K2CdSbH in P2_1/m, 121Sb Mössbauer resonance by r2SCAN+rVV10 -> antimony isomer shift referenced to InSb 0.98 mm/s, e²qQ for Sb -4.05 mm/s, principal EFG component Vzz at the Sb site 9.24 ×10²¹ V/m², EFG asymmetry parameter η at the Sb site 0.78
Y3Pd12Sb in P4/mmm, 121Sb Mössbauer resonance by r2SCAN -> antimony isomer shift referenced to InSb 0.45 mm/s, e²qQ for Sb -0.08 mm/s